DFT results

Task: estimate the GW (G₀W₀@PBE) result for In4Si3GeO14 (space group R-3m).
Answer: calculated Eg^dir 3.787 eV and median energy of optical excitations 12.26 eV

Q: What does HSE06 give for In3GaPAs3 (space group P3m1) (ε_biax = +0.75% in the (0001) plane)?
A: The calculated Eg^dir is 0.535 eV.